DFT results

Crystal; Space group; System; Functional; Remark; Result; measured
ThPtIn; P6̄2m; (101̄0) face, 6.5 Å thick film; PBEsol; -; γ_surf 1.60 J m-2; -
manganese antimony telluride (MnSb₂Te₄); P1̄; -; GAM; not the ground state; largest local spin magnetic moment μ_spin 4.280 Bohr magnetons; -
Rb₂ScInCl₆; R3̄; neutral vacant Rb site (VRb), supercell of 30 atoms; r2SCAN+D3(BJ)-ATM; -; "calculated largest gap near E_F 2.004 eV; calculated gap between the highest occupied and lowest unoccupied levels 0.441 eV"; -
ordered Sr₀.₅Ca₀.₅LaIn₂; R3m; -; r2SCAN; -; "length of lattice vector a 11.18 Å; c 27.46 Å"; -
Zn2Cr3GaSe8; R-3m; -; PBE0; not the ground state; "calculated largest gap near E_F 1.661 eV; calculated gap between the highest occupied and lowest unoccupied levels 1.661 eV; largest local spin magnetic moment μ_spin 3.124 Bohr magnetons"; -
MgGeAsP; I2₁2₁2₁; -; PBEsol; doubtful; electron band mass 0.15 m₀; -
CuPt-ordered GaP₀.₅As₀.₅; -; (112̄0) face, 5.9 Å thick film; LDA; -; calculated direct band gap 0.466 eV; GaP0.5As0.5 (alloy, F-43m): smallest direct gap = 2.04 eV (polycrystal, 1e+17 carriers per cm³, 300 K, electroreflectance)
Ta₂NbRu; Fm3̄m; neutral vacant Ta site (VTa), supercell of 32 atoms; LDA; -; density of electronic states g(E) within roughly 0.4 eV on either side of the Fermi level 0.777 states/eV per atom; -
Ag₂PbMnCl₆; R3̄; -; PBEsol+SOC; -; "largest local spin magnetic moment μ_spin 4.423 Bohr magnetons; magnitude of the largest atomic orbital magnetic moment 0.005 Bohr magnetons"; -
VRuRhZn; F-43m; Mo substituting for V, 1 in 8; HSE06; -; substitutional energy 1.88 eV; -
La₂Pd₃Zn₄Al; P4̄m2; -; PBEsol; -; density of electronic states g(E) within roughly 0.4 eV on either side of the Fermi level 0.551 states/eV per atom; -
Au₄Cu₂Zn₃; -; (001)-cut slab, ≈12-Å-thick layer with the outermost Au substituted by Pd, indices in the ordered crystal's lattice basis; r2SCAN; -; workfunction 4.53 eV; -
MgLa₂Y; I4̄m2; neutral antisite Mg on the La sublattice (MgLa) (site 2 of 2), supercell of 36 atoms; PBEsol; -; density of electronic states g(E) within roughly 0.4 eV on either side of the Fermi level 1.432 states/eV per atom; -
IrCoCuAl; -; (110)-cut slab, ~8 Å thick, outermost Al replaced by Ru; SCAN+rVV10; -; total magnetic moment per atom 0.62 μB/atom; -
PbO2; Pnma; (100) surface, 12.2 Å film; MS-B86bl; -; density of electronic states g(E) within roughly 0.2 eV on either side of the Fermi level 0.122 states/eV per atom; -
Ru2ZnAl3; P4/mmm; Ag substituting for Zn, 1 in 4; r2SCAN; doubtful; density of electronic states g(E) within roughly 0.4 eV on either side of the Fermi level 0.289 states/eV per atom; -